Computed values

At the PBEsol level, ordered Mo<sub>0.75</sub>W<sub>0.25</sub>N (P-6m2, #187) shows a lowest optical phonon frequency at Γ (imaginary shown as negative) of 124.1 cm⁻¹.

According to PBEsol, Ge<sub>2</sub>BiGaSe<sub>5</sub> (Cm, #8) (in the unit cell of Ge<sub>2</sub>BiSbSe<sub>5</sub>) has a lowest optical phonon frequency at Γ (imaginary shown as negative) of -120.0 cm⁻¹.

According to HSE06, YPd2Ga (Fm-3m) has a lowest optical phonon frequency at Γ (imaginary shown as negative) of 68.82 cm⁻¹.

According to PET-OMAD-S (machine-learned potential), BaMgTe<sub>2</sub> (R-3m, #166) has a lowest optical phonon frequency at Γ (imaginary shown as negative) of 82.94 cm⁻¹, a lattice thermal conductivity (κ<sub>xx</sub> + κ<sub>yy</sub> + κ<sub>zz</sub>)/3 at room temperature of 1.636 W/(m·K), a lattice thermal conductivity perpendicular to the c axis at room temperature of 1.331 W/(m·K), a c-axis lattice thermal conductivity at room temperature of 2.245 W/(m·K) and an average lattice thermal conductivity of the isotopically pure crystal at room temperature of 1.650 W/(m·K).

According to HSE06, Sr<sub>2</sub>HfO<sub>4</sub> (Pbam, #55) (+3% (001) biaxial strain) has a lowest optical phonon frequency at Γ (imaginary shown as negative) of 60.95 cm⁻¹.

According to HSE06, AgPt<sub>2</sub>Zn (I-4m2, #119) has a lowest optical phonon frequency at Γ (imaginary shown as negative) of 103.1 cm⁻¹.

According to HSE06, SrPdAuSi<sub>2</sub> (I-4m2, #119) (+2.4% [110] uniaxial strain, lateral dimensions fixed) has a lowest optical phonon frequency at Γ (imaginary shown as negative) of 48.02 cm⁻¹.

At the HSE06 level, Rb<sub>2</sub>NaInF<sub>6</sub> (I4/m, #87) shows a lowest optical phonon frequency at Γ (imaginary shown as negative) of 26.93 cm⁻¹.

At the r²SCAN level, HfPb2GeO8 (Imm2) shows a lowest optical phonon frequency at Γ (imaginary shown as negative) of 49.51 cm⁻¹, a lattice thermal conductivity (κ<sub>xx</sub> + κ<sub>yy</sub> + κ<sub>zz</sub>)/3 at room temperature of 9.130 W/(m·K) and an average lattice thermal conductivity of the isotopically pure crystal at room temperature of 9.165 W/(m·K).

According to PET-OMat-S (machine-learned potential), ZrRuCoGa (F-43m, #216) has a lowest optical phonon frequency at Γ (imaginary shown as negative) of 181.3 cm⁻¹.

At the HSE06 level, Cr3Si-type Ti<sub>3</sub>Pt (+2% (111) biaxial strain) shows a lowest optical phonon frequency at Γ (imaginary shown as negative) of 113.0 cm⁻¹.

According to PBEsol, Mg<sub>2</sub>ZnO<sub>3</sub> (I4/mmm, #139) (external pressure of 8 GPa) has a lowest optical phonon frequency at Γ (imaginary shown as negative) of 167.3 cm⁻¹, a lattice thermal conductivity (κ<sub>xx</sub> + κ<sub>yy</sub> + κ<sub>zz</sub>)/3 at room temperature of 27.26 W/(m·K), a lattice thermal conductivity perpendicular to the c axis at room temperature of 31.05 W/(m·K) and an average lattice thermal conductivity of the isotopically pure crystal at room temperature of 28.49 W/(m·K).